{"formula": "tetragonal Ga2ZnSc", "sg": "P4/mmm", "xc": "r2SCAN", "net magnetization [Bohr magnetons per atom]": 0.00}
{"formula": "cubic ordered InSb0.125P0.875", "sg": "F-43m", "xc": "r2SCAN", "net magnetization [Bohr magnetons per atom]": 0.00}
{"formula": "triclinic Li4TeO5", "sg": "P-1", "xc": "r2SCAN", "net magnetization [Bohr magnetons per atom]": 0.00}
{"formula": "Ruddlesden-Popper PbBa2O4", "xc": "r2SCAN+rVV10", "net magnetization [Bohr magnetons per atom]": 0.00}
{"formula": "tetragonal Pb8Te", "sg": "I4/mmm", "xc": "r2SCAN+rVV10", "net magnetization [Bohr magnetons per atom]": 0.00}
{"formula": "hexagonal GaNbZr", "sg": "P63/mmc", "xc": "r2SCAN", "net magnetization [Bohr magnetons per atom]": 0.00}
{"formula": "Sc35NbSb18P18", "sg": "P3m1", "xc": "r2SCAN", "net magnetization [Bohr magnetons per atom]": 0.00}
{"formula": "triclinic GaBi6Y17O36", "sg": "P1", "xc": "r2SCANh", "net magnetization [Bohr magnetons per atom]": 0.00}